Simulation summary

* Y₅Si₃B (space group P6₃/mcm): r2SCAN ρ 4.42 g/cc, formation energy with respect to competing phases 166 meV/atom, cohesive energy per atom 5.15 eV per atom, D(EF) 0.78 per eV per atom
* kesterite Cu₂ZnSiS₄: HSE06 calculated lowest direct bandgap 2.98 eV, ρ 3.95 g/cc, formation energy with respect to competing phases -26 meV/atom [measured: Cu2ZnSiS4 (wurtz-stannite, Pmn21): smallest direct gap 3.32 eV (300 K); Cu2ZnSiS4 (α, orthorhombic): density 3.964 g/cm³ (X-ray density)]